Simulation summary

## reaction Rh(acac)(cod)* + O* → Rh(CH3C(O)CHC(CH2)O)(cod)* + OH* on Rh(211), acac: acetylacetonate, cod: 1,5-cyclooctadiene
harmonic transition-state theory on RPBE//rev-vdW-DF2 results
remark: the barrier may be too low, as DFT didn't follow the whole path; the barrier may be far too high, as the path may not begin at the reactant's lowest pose
log10 of the forward rate coefficient in s⁻¹ per surface site at 200 °C, for unit coverages of the reactants: 0.2
log10 of the forward rate coefficient in s⁻¹ per surface site at 300 °C, for unit coverages of the reactants: 2.4
log10 of the forward rate coefficient in s⁻¹ per surface site at 400 °C, for unit coverages of the reactants: 3.9
log10 k_b (s⁻¹ per site, unit coverages) at 300 °C: -1.2

## surface step CHC* + O* → C2* + OH* on the (100) face of iridium
harmonic transition-state theory on optB88-vdW//rev-vdW-DF2 results
remark: the same calculation in rev-vdW-DF2 missed its lab check on barriers
log10 of the forward rate coefficient in s⁻¹ per surface site at 200 °C, for unit coverages of the reactants: 0.7
log10 of the forward rate coefficient in s⁻¹ per surface site at 300 °C, for unit coverages of the reactants: 2.9
log10 of the forward rate coefficient in s⁻¹ per surface site at 400 °C, for unit coverages of the reactants: 4.4
log10 k_b (s⁻¹ per site, unit coverages) at 300 °C: 9.0

## HCHO* → CH2* + O* on acac-precovered Ru(0001) (2.5 acac/nm²), 1.59 nm² cell, acac: acetylacetonate
harmonic transition-state theory on r2SCAN+rVV10//rev-vdW-DF2 results
remark: the same calculation in rev-vdW-DF2 missed its lab check on clean surfaces' barriers; the barrier may be too high, as the path starts above the reactants' lowest state
lg(k_fwd/s⁻¹) at 200 °C: 3.7
lg(k_fwd/s⁻¹) at 300 °C: 5.4
lg(k_fwd/s⁻¹) at 400 °C: 6.6
log10 k_b (s⁻¹ per site, unit coverages) at 300 °C: -5.1

## dissociation of adsorbed H2 into 2 H adatoms on Mo(321) with CH2CHCH2 preadsorbed at 2.7 nm⁻², A = 1.11 nm²
harmonic transition-state theory on rev-vdW-DF2 results
remark: this method missed its lab check on clean surfaces' barriers
lg(k_fwd/s⁻¹) at 200 °C: 13.0
lg(k_fwd/s⁻¹) at 300 °C: 13.0
lg(k_fwd/s⁻¹) at 400 °C: 12.9
log10 k_b (s⁻¹ per site, unit coverages) at 300 °C: 2.6
log₁₀ of the reaction probability per gas-surface collision at 300 °C, without blocking by the layer: -0.2